First-principles data

Within SevenNet-0 (machine-learned potential), rhombohedral LuRhH₆ (R3̄m) is found to have a bulk elastic modulus of 89 GPa.

trigonal Ga₃B₃As₄Sb₂ (P3m1) was studied in PET-OMat-S (machine-learned potential), where its bulk elastic modulus equals 73 GPa.

tetragonal Ti₄Zn (I4/mmm) was studied in hybrid DFT (HSE06) (remark: doubtful: it relaxed to a cell whose proportions differ from the given one's by over 8%), where its bulk elastic modulus equals 122 GPa.

monoclinic Au₂Ag₂In (C2/m) was studied in DFT (PBEsol), where its bulk elastic modulus equals 126 GPa.

HfZrPb4 (P-1) was studied in DFT (PBEsol), where its bulk elastic modulus equals 81 GPa.

Within DFT (PBEsol), hexagonal Ca₂Zn₂SiAl (P6̄m2) is found to have a bulk elastic modulus of 51 GPa.

Sc2PdCu (P4/mmm) was studied in PET-OMAD-S (machine-learned potential), where its bulk elastic modulus equals 101 GPa.

tetragonal Ca₂CdZn₂Te₅ (I4̄m2) was studied in hybrid DFT (HSE06), where its bulk elastic modulus equals 36 GPa.

tetragonal VZn₂Al (P4/mmm) was studied in hybrid DFT (HSE06), where its bulk elastic modulus equals 126 GPa.

Within vdW-DF-cx, cubic CaAgSb (F4̄3m) is found to have a bulk elastic modulus of 59 GPa.

monoclinic KAuP₂ (Cm) was studied in DFT (PBEsol), where its bulk elastic modulus equals 32 GPa.

Within rigid-ion Morse (force field), cubic MnZn₃O₄ (P4̄3m) is found to have a bulk elastic modulus of 133 GPa.